When an O atom (bonded to 4 In; 3.81 Å from the defect) at an O vacancy holding one H (charge -1; as H on metal; the missing O was bonded to 1 In and 2 Zn; nearest metals Zn at 1.9 Å, In at 2.4 Å, Zn at 2.8 Å, Ga at 3.2 Å and Ga at 3.4 Å) in reduced-density amorphous InGaZnO4 (ρ = 5.24 g cm⁻³) is calculated with HSE06 on r2SCAN geometries (remark: such values missed their lab check; a learned potential made the glass; metals trap two of the electrons, and in HSE06 such forms are almost never as stable as charge +1; the sign means little, as η is near 1), the quadrupole coupling C_Q of ¹⁷O is 2.65 MHz.